Computed values

An atomically thin sheet of ScTeI (Pmmn, #59) (3 layers) was studied in mTASK, where its conduction band minimum below the vacuum level equals 3.75 eV.
Within HISS, the Cd2GeSe4(101) surface (I-42m, #121) (5.2 Å film) is found to have a conduction band minimum below the vacuum level of 3.50 eV.
Within hybrid DFT (HSE06), the (100) surface of SrAl2Te4 (P4/nbm) (12.3 Å film) is found to have a conduction band minimum below the vacuum level of 3.51 eV.
the CrAlF6(11-20) surface (R-3, #148) (7.4 Å film) was studied in r2SCAN+rVV10, where its conduction band minimum below the vacuum level equals 6.28 eV.
the Na4InBr5(100) surface (I4/m, #87) (14.4 Å film) was studied in r2SCAN+rVV10, where its conduction band minimum below the vacuum level equals 1.83 eV.
the Mg2C3(100) surface (C2/m, #12) (4.7 Å film) was studied in DFT (LDA), where its conduction band minimum below the vacuum level equals 3.15 eV.
Within TASK, the Zr2TiGeO8(100) surface (Cmmm, #65) (9.9 Å film) is found to have a conduction band minimum below the vacuum level of 5.65 eV.
The (11-20) surface of PbRuTeO6 (P312) (7.9 Å film) was studied in DFT-PBEsol, where its conduction band minimum below the vacuum level equals 5.57 eV.
the VO2(110) surface (Cmcm, #63) (4.7 Å film) was studied in DFT (r2SCAN), where its conduction band minimum below the vacuum level equals 5.63 eV.
Within DFT-PBEsol, the LaYCu2O4(11-20) surface (P-3m1, #164) (7.3 Å film) is found to have a conduction band minimum below the vacuum level of 1.73 eV.
Within DFT (r2SCAN), the CoPTe(100) surface (P2_1/c, #14) (11.5 Å film) is found to have a conduction band minimum below the vacuum level of 4.79 eV.
Within DFT-PBEsol, vanadium substituting for Te in a sheet of Te2SeO7 (1 in 8) is found to have a conduction band minimum below the vacuum level of 5.84 eV.
Within rSCAN, a neutral Se-on-Sn antisite defect (next to 5 S and 1 Se) in a sheet of Sn3S4Se2 (27-atom cell) is found to have a conduction band minimum below the vacuum level of 5.13 eV.
the InBiTe2(11-20) surface (R3m, #160) (11.0 Å film) was studied in DFT (LDA), where its conduction band minimum below the vacuum level equals 3.92 eV.
Within hybrid DFT (HSE06), the Cd2HgO3(010) surface (Imm2, #44) (16.2 Å film) is found to have a conduction band minimum below the vacuum level of 5.54 eV.
Within DFT-PBEsol, the (11-20) surface of RbNiInCl6 (P312) (12.7 Å film) is found to have a conduction band minimum below the vacuum level of 5.46 eV.
An atomically thin sheet of BaBi2O4 (C2/m, #12) (1 layer) was studied in HSE06+D3(BJ), where its conduction band minimum below the vacuum level equals 1.06 eV.
Within DFT (r2SCAN), an atomically thin sheet of Bi2Sb4S4Te5 is found to have a conduction band minimum below the vacuum level of 4.52 eV.
the SrMg3SnN4(010) surface (Cm, #8) (3.4 Å film) was studied in hybrid DFT (HSE06), where its conduction band minimum below the vacuum level equals 2.69 eV.
the SrBiO3(11-20) surface (R-3, #148) (12.2 Å film) was studied in DFT (r2SCAN), where its conduction band minimum below the vacuum level equals 3.83 eV.
the AcCuF6(11-20) surface (R-3m, #166) (7.1 Å film) was studied in vdW-DF2, where its conduction band minimum below the vacuum level equals 8.16 eV.
Within DFT-PBEsol, the SrMgH4(010) surface (Cmc2_1, #36) (13.3 Å film) is found to have a conduction band minimum below the vacuum level of 2.28 eV.
Within MS1, the ordered Sn0.5Ge0.25Si0.25(110) surface (I-42d, #122) (4.3 Å film, hydrogen-capped) is found to have a conduction band minimum below the vacuum level of 3.04 eV.
the Ag2CdGeSeTe3(010) surface (Cm, #8) (13.3 Å film) was studied in HSEsol, where its conduction band minimum below the vacuum level equals 4.57 eV.